DFT results

Compound; Space group; Method; Computed energy gap [eV]
monoclinic AlCa₂CoO₅; C2; r2SCAN+U; 0.7